| Compound | Case | Functional | Remark | Log10 of the uptake rate on Mo(110) over that on SiO2 (150 °C) | Log10 of the uptake rate on Mo(110) over that on SiO2 (250 °C) | Log10 of the uptake rate on Mo(110) over that on SiO2 (350 °C) |
|---|---|---|---|---|---|---|
| pair of bare Mo(110) and, as its reference, amorphous SiO2 with 4.1 OH/nm² | initial uptake of bis(cyclopentadienyl)dihydridomolybdenum after the inhibitor bis(dimethylamino)dimethylsilane (100 Pa; a full layer wherever it stays), precursor gas at 10 Pa | transition-state theory on optB88-vdW//r2SCAN+rVV10 (no better than guessing on published processes) | r2SCAN+rVV10 missed its lab check on sticking probabilities; first steps on ideal surfaces, not a film's selectivity; one patch of a glass that a learned potential made; the slab has a lower form; this approach missed its lab check on selectivity; uptake on Mo(110) is rough; uptake on SiO2 is rough | 13.4 | 10.7 | 8.9 |